DFT results

formula	symmetry	theory	mass density [g/cc]	formation energy ΔEcp relative to the most competing phases [meV atom⁻¹]	atomisation energy per atom [eV/atom]	DOS(EF) [per eV per atom]
RhTa3B4	C2/m, no. 12	DFT-PBE	13.05	24	7.59	0.42